Within r²SCAN + Landauer transport, W at the Σ9 (221)[1-10] symmetric tilt grain boundary in fcc Cu (substituting for Cu, 1.3 solute atoms per nm²) (remark: this method missed its lab check on pure metals' clean boundaries; may not be converged) is found to have a Δγ$_{GB}$ (specific resistance change from the clean GB) of 0.368 fΩ m², an ASR (area-specific resistance) of 0.618 fΩ m², a 1 − T̄ (T̄ = mean electron transmission probability) of 41.3 % and an area-normalized Landauer conductance of 0.6686 ×10¹⁵ S/m².
Within LAK + Landauer transport, Al at the (10$\bar{1}$1)[1$\bar{2}$10] symmetric tilt boundary in hexagonal close-packed Ru (substituting for Ru, 7.6 solute atoms per nm²) (remark: the same calculation in r2SCAN missed its lab check on pure metals' clean boundaries; may not be converged) is found to have a Δγ$_{GB}$ (specific resistance change from the clean GB) of 0.277 fΩ m², an ASR (area-specific resistance) of 0.565 fΩ m², a 1 − T̄ (T̄ = mean electron transmission probability) of 47.9 % and an area-normalized Landauer conductance of 0.8474 ×10¹⁵ S/m².
C at the Σ11(113)[1$\bar{1}$0] STGB in bcc Mo (interstitial, 3.04 solute atoms per nm²) was studied in LAK + Landauer transport (remark: the same calculation in r2SCAN missed its lab check on pure metals' clean boundaries; may not be converged), where its Δγ$_{GB}$ (specific resistance change from the clean GB) equals 0.076 fΩ m², its ASR (area-specific resistance) equals 0.986 fΩ m², its 1 − T̄ (T̄ = mean electron transmission probability) equals 53.7 % and its area-normalized Landauer conductance equals 0.5445 ×10¹⁵ S/m².